Formula	Symmetry	Case	Functional	Remark	E_vac − EF [eV]	measured
CoB	I41/amd	(110) surface, 6.2 Å film	HSE06 hybrid DFT	-	5.0	-
GeBi2S2Te2	No. 160	2D sheet, N = 2 layers	r2SCAN meta-GGA	doubtful	3.9	-
TiAu3Zn2	P4/mmm	(110) surface, 10.8 Å film	r2SCAN+D3(BJ)-ATM	-	4.6	-
MoSi2(001) surface	No. 62	film thickness 12.5 Å	BLYP	-	3.4	MoSi2 (I4/mmm): work function = 4.73 eV
Pt2GeSi2(100) surface	No. 11	film thickness 11.9 Å	v2-sregTM	-	4.7	-
MoTaS2Se2	-	2D sheet	TASK	doubtful	5.9	-
Nb5Ga3	-	(101) film, about 11 Å thick, with W for the outermost Nb	r2SCAN meta-GGA	-	4.4	-
NiNbHfSi2(010) surface	No. 12	film thickness 3.8 Å	HSE06 hybrid DFT	-	4.3	-
Sc6Si2C(111) surface	No. 225	film thickness 5.0 Å	DFT (PBEsol)	-	3.7	-
layered perovskite RuSr2O4(001) surface	No. 139	film thickness 12.7 Å	DFT (PBEsol)	-	2.5	-
Zr3HfS6(010) surface	No. 12	film thickness 16.0 Å	DFT (PBEsol)	-	4.1	-
CaMgAl	P-62m	(10-10) surface, 6.8 Å film	r2SCAN meta-GGA	-	3.0	-
NbZrCGe(11-20) surface	No. 164	film thickness 4.9 Å	r2SCAN meta-GGA	-	3.6	-
TiWSi2(100) surface	No. 31	film thickness 7.9 Å	DFT (PBEsol)	-	4.4	-
Cu7Rh3(110) surface	No. 12	film thickness 3.5 Å	r2SCAN+D3(BJ)-ATM	-	4.8	-
Au2AgZn	P4/mmm	(110) surface, 8.5 Å film	DFT (PBEsol)	-	4.7	-
As2Te3	-	neutral As vacancy (V(As)) in a sheet, calculated in a cell of 35 atoms	WC	-	5.0	-
Al5CoRu4(101) surface	No. 123	film thickness 11.6 Å	HSE06 hybrid DFT	-	4.0	-
LaRhAgGa2	P4/nmm	(100) surface, 8.6 Å film	r2SCAN meta-GGA	-	3.8	-
Sn4CuAu2Co(11-20) surface	No. 156	film thickness 8.2 Å	r2SCAN+rVV10	-	4.6	-
USbS(100) surface	No. 129	film thickness 4.0 Å	PBEsol+SOC	-	4.2	-
VTiC(110) surface	No. 122	film thickness 7.3 Å	v2-sregTM	doubtful: the cells may be in different spin or electronic states, so their differences needn't come from the stated change	3.2	-
InRuSc(110) surface	No. 107	film thickness 7.1 Å	r2SCAN meta-GGA	-	4.2	-
Mo3Ti4(110) surface	No. 12	film thickness 8.0 Å	HSE06 hybrid DFT	-	3.4	-
Cd2Th(11-20) surface	No. 191	film thickness 7.5 Å	DFT (PBEsol)	-	4.0	-
Ti4Ru	R-3m	(10-10) surface, 7.7 Å film	DFT (PBEsol)	-	3.6	-
Cu3Pt4W(100) surface	No. 139	film thickness 9.7 Å	r2SCAN+SOC	-	5.1	-
ScYSb2	-	film, in (001) orientation,, roughly 8 Å in thickness, a {110} face of the cubic parent, outermost antimony substituted with bismuth	DFT (PBEsol)	-	4.0	-
GaAg2SrSi(100) surface	No. 107	film thickness 8.9 Å	HISS	-	3.4	-
MgTiN2	R-3m	(10-10) surface, 6.1 Å film	DFT (PBEsol)	-	4.2	-
MnPt3	P63/mmc	(0001) surface, 9.0 Å film	HSEsol	doubtful	5.2	-
ZrPdSn	Pnma	(010) surface, 9.0 Å film	r2SCAN meta-GGA	-	4.4	-